crystal	system	functional	remark	shortest distance from the molecule's H to the surface's O [Å]	net Bader charge of the adsorbed molecule [e]
methylated a-SiO₂ (SiOCH model) with 2.8 Si-CH₃ and 1.4 OH per nm²	H2 adsorbed on a full inhibitor layer of (diethylamino)trimethylsilane (bound by SiMe3(NEt2) + H* → SiC3H9* + C4H11N; 0.7 per nm²), 1.45 nm² of surface per supercell	r2SCAN+rVV10	one patch of a glass that a learned potential made; the slab may have a lower form	2.69	0.00